Calculated properties

Calculations on Cr2ZrTaO8 [Cmmm, No. 65] with r2SCAN+U (remark: has imaginary modes) yield a most imaginary phonon frequency of -141 cm-1.
With r2SCAN meta-GGA, we obtain for BaSrMnCu2As2O2 [I4mm, No. 107] (remark: has imaginary modes) a most imaginary phonon frequency of -174 cm-1 and a highest phonon frequency of 433 cm-1.
Calculations on BaGeV2O8 [C2/m, No. 12] with r2SCAN meta-GGA (remark: has imaginary modes) yield a most imaginary phonon frequency of -30 cm-1, a highest phonon frequency of 1012 cm-1 and a highest longitudinal phonon frequency at gamma of 1012 cm-1.
With r2SCAN meta-GGA, we obtain for GdAlO3 [Imma, No. 74] (remark: has imaginary modes) a most imaginary phonon frequency of -84 cm-1 and a highest phonon frequency of 776 cm-1.